First-principles data

compound & symmetry & system & functional & remark & result \\
\hline
Si-N cleavage reaction in the SiN_x wet etch by aqueous H3PO4 (model cluster SiF3-NHSi(OH)3) & - & 3 additional explicit H₂O, etchant at 1 mol L⁻¹, associative reaction path & PBE0-D3(BJ)/SMD//B3LYP-D4 & this method missed its lab check; another path, with a much lower barrier, may be taken instead; ωB97M-V's Si-N barriers are far below those from measured etch rates & free energy of activation ΔG_act (25 °C, max. rise from reactants or any prior minimum) 30.3 kJ mol⁻¹; log₁₀(k_TST/s⁻¹) per bond (25 °C, [etchant] = 1 M) 7.5 \\
ordered Mg0.25Zn0.75Se & P-43m, cubic & P-on-Zn substitution (P(Zn)), ordered phase of the alloy & HSE06 & - & P–Se nearest-neighbour bond length for charge +3 2.25 Å; P dopant offset from the lattice site at q = +3 0.03 Å; P–Se nearest-neighbour bond length for charge +2 2.37 Å; P dopant offset from the lattice site at q = +2 0.01 Å; P–Se nearest-neighbour bond length for charge +1 2.48 Å; P dopant offset from the lattice site at q = +1 0.01 Å \\
Mg at the Mo(110)/TiN(111) coincidence interface with N-terminated TiN & - & 1 solute per 0.98 nm², 14:13 surface unit cell match, twist angle 0.8°, TiN strain 0.2% and -2.7% & r2SCAN & not checked against measurements; an idealized interface, with no sites tried inside the TiN; the fracture surfaces are metastable & solute segregation energy to the free TiN fracture surface relative to a substitutional site in bulk Mo (negative if bound) -3.80 eV \\
clean m-HfO2(001) & - & C atom (in CHO2; bonded to H and 2 O) of reacted HCOOH (split into CHO2 (on Hf) and H (on O)), adsorbed at an areal density of 0.95/nm² & HSE06 ΔSCF on r2SCAN+rVV10 geometries & its lab check passed, but had no case like this; the surface is metastable, as it has a lower form; other products may be lower; less sure, as electrons probably drifted into a level that the hole pulls down & C 1s binding energy (referenced to the vacuum level of the adsorbate-free surface, calibrated to one measured line) 295.22 eV \\
wurtzite AlN:Si with 6.25% cation-site substitution and 2.08% of cation sites vacant for charge compensation & - & (0001)-oriented film at -1% biaxial strain, single Al44Si3N48 special quasirandom structure, lowest unconstrained polarization-switching path found for 48 formula units & PBEsol & not checked against measurements & transition-state energy for polarization switching, relative to the initial polar state 71.0 meV per formula unit \\
wurtzite-type Al0.67Sc0.33N doped with zinc on 2.08% of the cation sites and oxygen on 2.08% of the anion sites & - & fully relaxed, one Al31Sc16ZnN47O SQS, uniform switching through the layered hexagonal (P6_3/mmc) structure & r2SCAN+rVV10 & this method missed its lab check; real films switch at far lower fields & E_c (intrinsic, max. path slope, forward) 11.7 MV/cm; ideal coercive field from the steepest point of the switching energy profile, backward 11.3 MV/cm \\
otherwise clean Ge(111)-2×2 with adatoms & - & reaction H* + H* → H2(g) (recombinative desorption) at an adatom and the nearest rest atom (Ge-H and Sn-H), 1.66 nm² cell & r2SCAN+rVV10 & - & d(H–H) at the TS (bond formed) 1.01 Å; TS bond length of the Ge–H bond that is cleaved 1.76 Å; TS bond length of the Sn–H bond that is cleaved 1.95 Å; lower bound on the TS imaginary frequency 134 cm-1 \\
reaction MoH2Cp2* → MoH2(Cp)* + (Cp)* on Si-terminated tetragonal MoSi2(112) precovered with 19.4 Mo per nm² & - & slab cell with a surface area of 1.65 nm² & harmonic transition-state theory on optB88-vdW//rev-vdW-DF2 & the same calculation in rev-vdW-DF2 missed its lab check on clean surfaces' barriers; an adsorbate's ring lies on the surface, and has nearly left its metal; an adsorbed state may be short-lived; the surface itself rearranges; may be too fast, as any rise to the separated fragments isn't counted; DFT didn't follow the whole path & log10 of the forward rate coefficient in s⁻¹ at 200 °C 7.2; log10 of the forward rate coefficient in s⁻¹ at 300 °C 8.0; log10 of the forward rate coefficient in s⁻¹ at 400 °C 8.6 \\
silicon-rich a-SiN:H ([H] = 13 at.%, cell composition Si52N56H16) & - & reaction Si-Si + NH3 → Si-NH2 + H-Si of one molecule with one Si-Si bond, selected Si–Si bond, r = 2.43 Å, low TS energy, attacked Si bound to 3 N and 1 Si, leaving Si bound to 1 H, 2 N and 1 Si at 106°, 110° and 117° to the bond & r2SCAN+rVV10 & the glass is a bond-switching model; other bonds change too; the highest of 2 saddles; leaves out any barrier to the bond's final parting; a higher saddle may lie on the way & zero-point energy correction to the transition-state energy relative to the free gas and the empty glass -0.02 eV \\
alpha-quartz silicon(IV) oxide & P3_221, trigonal & pair made of a Sn-on-Si substitution and a Zr-on-Si substitution (Sn(Si)–Zr(Si)), charge +1, spin 1/2, about C1 symmetry, nucleus: Si with 4 O at 1.61 to 1.62 Å, 4.73 Å from the atom with the most spin & HSE06 & - & atomic spin population (Voronoi partitioning) 0.000 electrons \\
S replacing a dangling-bond N atom whose three back-bonds go to Ga, near the SiO2/Al0.25Ga0.75N interface on the polar faces of Al0.25Ga0.75N & - & d = 1.1 Å into Al0.25Ga0.75N, interface 2: N-polar Al0.25Ga0.75N(000-1)/SiO2 & HISS & one site in one model; a metastable level in HSE06; the defect moves or rebonds away from this site; the same calculation in HSE06 missed its lab check & +2/+1 CTL relative to the Al0.25Ga0.75N VBM 2.06 eV \\
3C-carborundum & - & interstitial Mo atom (Mo(i)), lowest-energy state along the hop path & PBEsol & not checked against measurements & lowest principal value of the force dipole tensor at defect charge q = +1, Fermi level at the top of the valence band (positive when it dilates the crystal) 20.5 eV; intermediate principal value of the elastic dipole tensor (positive = expansive) for charge state +1, Fermi level at the VBM 22.7 eV; highest elastic dipole principal value for the defect with charge +1, Fermi level at the top of the valence band (expansion positive) 29.7 eV \\
uncovered (111) face of iridium & - & band of the wag of NH2 bonded to two Ir (the lower in wavenumber of 2 such; one mode per cell) at the reacting site after the step N2H4 → NH2* + NH2* (N2H4 dissociates at its N-N bond), 1.0 nm² per periodic cell & rev-vdW-DF2 & such values missed their lab check in r2SCAN+rVV10; the product may have lower forms & ν̃_harm 789 cm-1 \\
amorphous In-Ga-Zn oxide (In:Ga:Zn = 1:2:1) & - & O atom (bonded to 3 Ga and 1 Zn; 3.02 Å from the defect) at interstitial H (charge -1; as H on metal; nearest metals Ga at 1.6 Å, Zn at 2.1 Å, In at 2.8 Å, Zn at 3.0 Å and Zn at 3.2 Å) & r2SCAN & not checked against measurements; a learned potential made the glass; usually not the lowest form at this charge; without the cell's charged background, about 0.2 eV higher per unit of positive charge; with the core hole its sign may differ & initial-state O 1s binding energy relative to the average for oxygen in the defect-free film 0.18 eV; initial-state O 1s core-level binding energy shift relative to the same atom in the defect-free structure -0.40 eV \\
third transition state in the aqueous cleavage of the Si-O bond of Si(CF3)(OH)2-OSiH3 (a cluster model of a low-k film or a silane's monolayer) by H3PO4 & - & 3 further explicit waters, etchant at 1 mol/L, associative path; at this point: Si-O breaks & ωB97M-V/SMD//B3LYP-D4 & - & WBI of the Si–O bond to the leaving group 0.21; IAO-derived charge of the silicon center 1.77 e; IAO charge on the leaving O -0.87 e \\
NiAl & Pm-3m & randomly placed P atoms on Al sites, 6.1 per 100 lattice sites, or 12% of the Al sites & PBEsol & - & crystal density 6.15 g/cc; volume change relative to the perfect crystal with the same number of lattice sites (uncertainty at least 0.5 percentage points) -0.4 % \\
zinc blende ZnS & F-43m, cubic & Pb-on-Zn substitution (Pb(Zn)), μ_tot(q = +1) = 1 μB, μ_tot(q = 0) = 0 μB & HSE06 & - & offset ΔQ of the potential energy curve minima for charge states +1 and 0 1.78 amu^½ Å; maximum atomic displacement between charge states +1 and 0 0.12 Å \\
Br adsorbed on clean Mo(100), coverage 7.6 nm⁻² & - & reaction 1/2 Br2(g) → Br(surface), 0.79 nm² slab cell & r2SCAN+rVV10 & this method missed its lab check; r2SCAN+rVV10's magnetism here may be an artefact & mean ΔE_rxn from zero up to this coverage -3.04 eV; average ΔE of reaction over the coverage range from 5.1 per nm² to the present coverage -2.62 eV \\
bare α-Al2O3(1-102) & - & C atom (in C2H3O2; bonded to 3 H and C) of reacted acetic acid (split into C2H3O2 (on Al) and H (on O)), coverage 0.82 per nm² & HSE06 ΔSCF on r2SCAN+rVV10 geometries & not checked against measurements; other products may be lower & C 1s core-level shift (CLS) from the line of C with bonds to 3 H and to C in gas-phase AcOH -0.73 eV \\
NH2/NH-terminated β-Si3N4(0001) (6.0 NH2/nm², 6.0 NH/nm²) & - & etch step (*N)2(*NH)Si(OCH3) + HF(g) + H2O(g) → (*N)2(*NH)SiF + CH3OH(g) + H2O(g) (HF replacing OCH3, with H2O as the proton's relay), A_cell = 1.50 nm² & transition-state theory on r2SCAN+rVV10 & this method missed its lab check on barriers; a lower path may exist; a proton is already shared or passed in the adsorbed state & decadic logarithm of the barrier-crossing rate constant in s⁻¹ from the adsorbed state at 25 °C -20.0; decadic logarithm of the barrier-crossing rate constant in s⁻¹ from the adsorbed state at 250 °C -6.8; decadic logarithm of the barrier-crossing rate constant in s⁻¹ from the adsorbed state at 600 °C 0.2 \\
Mg_Ta substitutional defect in amorphous TaB2 & - & avg. over sites & r2SCAN & a learned potential made the glass & net atomic charge of Mg from Bader analysis 1.66 e; Bader atomic volume of Mg 4.8 Å3; magnetic moment of the magnesium atom, m(Mg) 0 μB; distance from Mg to its nearest neighbor 2.25 Å \\
the reaction CH3CH2I* → CH2CH2I* + H* on Ru(0001) precovered with 2.5 acac per nm² & - & 1.59 nm² cell, acac: acetylacetonate & optB88-vdW//rev-vdW-DF2 & not checked against measurements; an adsorbed state may be short-lived & ΔE_rxn (species adsorbed separately) 0.89 eV \\
wurtzite aluminium nitride & P6_3mc, hexagonal & pair made of a C-on-N substitution and an Y-on-Al substitution (C(N)–Y(Al)), energetically preferred configuration in each charge state & HSE06 & not checked against measurements & lowest principal value of the force dipole tensor at defect charge q = +3, Fermi level at the top of the valence band (positive when it dilates the crystal) 15.8 eV; intermediate principal value of the elastic dipole tensor (positive = expansive) for charge state +3, Fermi level at the VBM 19.0 eV; highest elastic dipole principal value for the defect with charge +3, Fermi level at the top of the valence band (expansion positive) 38.5 eV \\
reaction Mo((CH3)3CN)2(HN(CH3)2)(NH)* → Mo((CH3)3CN)2(NH)* + HN(CH3)2* on Mo/N-terminated β-Mo2N(001) & - & - & rev-vdW-DF2 & this method puts whole depositions too far uphill & ΔE_rxn (species adsorbed separately) -0.81 eV \\
fluorinated (-111)-oriented slab of monoclinic ZrO2 with 18.0 × 10¹⁴ fluorine atoms per cm² & - & top Zr atom (originally bonded to 6 F; already out on the surface, 6.4 Å from its lattice site) carrying 1 CH3COO (the surface has 1 F fewer), restructured surface, 1.33 nm² supercell & r2SCAN+rVV10 & the surface has many rebuilt forms, and lower ones may exist; the surface is metastable, as it has a lower form & Bader charge of the Zr atom 2.83 e; summed ligand Bader charge -0.64 e; outward shift of the Zr atom -0.36 Å; minimum Zr-surface bond length 2.13 Å; number of surface atoms still bonded to the Zr atom 3 \\
niobium disilicide (NbSi2) & P6_222, hexagonal & bound H–vacancy pair, with the vacancy on the Si site, & r2SCAN & not checked against measurements & log₁₀(N_vac/N_host) for a trapped H fraction of 0.5 at T = 100 °C -12.4; log₁₀(N_vac/N_host) for a trapped H fraction of 0.5 at T = 400 °C -7.1; log₁₀(N_vac/N_host) for a trapped H fraction of 0.5 at T = 800 °C -4.7 \\
Rh & Fm-3m & free-standing 3.95 nm thick (111) film, 18 atomic layers, 300 K, current along [1-21] & PBEsol + non-self-consistent spin-orbit coupling on rescaled r2SCAN geometries & not checked against measurements; functionals differ widely on its moments & ballistic-limit G/W (chemical potential shift Δμ = -0.2 eV) 93.8 G₀/nm; ballistic-limit G/W (chemical potential shift Δμ = -0.1 eV) 91.1 G₀/nm; ballistic-limit G/W (chemical potential shift Δμ = +0.1 eV) 91.2 G₀/nm; ballistic-limit G/W (chemical potential shift Δμ = +0.2 eV) 92.2 G₀/nm \\
Ga-Zn-O in the amorphous phase (Ga:Zn at. ratio 1:1) & - & O atom (neighbours Ga at 1.99 Å (which has 5 O), Zn at 2.00 Å (6 O), Zn at 2.04 Å (4 O), Ga at 2.05 Å (5 O)), sample 4, generated by quenching, no defect introduced, smeared by 1 eV, energy axis anchored to the peak position measured for ZnO & LAK with a full core hole on r2SCAN geometries & not checked against measurements; a learned potential made the glass & maximum cross-section σ_max of the 1st of 2 O K-edge absorption peaks 0.94 Mb; peak absorption cross section at the oxygen K edge (2nd peak out of 2) 0.97 Mb \\
B/Y co-substituted AlN in the layered hexagonal phase, kept flat, with cation-site fractions of 4.17% and 4.17%, respectively & - & unstressed, disorder represented by a single Al44B2Y2N48 quasirandom cell & r2SCAN+rVV10 & - & mean Bader charge on Al atoms 2.52 e; mean Bader charge on B atoms 2.21 e; mean Bader charge on Y atoms 1.95 e; mean Bader charge on N atoms -2.48 e \\
GaP & F-43m & recoiling P atom, bonded to 4 Ga, 144-atom cell at 0 K, kicked about 3° off [110], 33° from pointing at a bonded neighbour, on a line that passes 0.2 Å from the P atom 3.9 Å ahead, one trajectory after a recoil of 15.7 eV & r2SCAN molecular dynamics & - & PKA kinetic energy at t = 3.43 fs 14.90 eV; PKA kinetic energy at t = 5.79 fs 13.34 eV; PKA kinetic energy at t = 8.31 fs 10.91 eV; PKA kinetic energy at t = 12.7 fs 7.48 eV; PKA kinetic energy at t = 17.69 fs 7.59 eV; PKA kinetic energy at t = 25.9 fs 6.71 eV \\
isolated Pd adatom at the B-type step (triangular microfacet) on Pt(111) & - & - & transition-state theory on PBEsol & the same calculation in r2SCAN+rVV10 missed its lab check on barriers & intralayer hop rate per path on the terrace, 25 °C 7.1e+08 s⁻¹; intralayer hop rate per path on the terrace, 100 °C 3.5e+09 s⁻¹; intralayer hop rate per path on the terrace, 250 °C 2.2e+10 s⁻¹; intralayer hop rate per path on the terrace, 400 °C 6.1e+10 s⁻¹ \\
argutite (germanium(IV) oxide) & - & Hg-on-Ge substitution (Hg(Ge)), μ_tot(q = +2) = 0 μB, μ_tot(q = +1) = 1 μB & r2SCAN & one charge would lose its carrier to a band & offset ΔQ of the potential energy curve minima for charge states +2 and +1 0.92 amu^½ Å; maximum atomic displacement between charge states +2 and +1 0.09 Å \\